Simulation summary

| Compound | Symmetry | Functional | Remark | Result |
|---|---|---|---|---|
| Ba₃GaO₇P | P6₃mc, hexagonal | DFT-PBEsol | - | hole mass (harmonic mean over directions) 1.584 m_e |
| Br₁₀K₃ORe₂ | I4/mmm, tetragonal | MACE-MPA-0 (machine-learned potential) | without LO-TO splitting | highest zone-center phonon frequency 648 cm⁻¹ |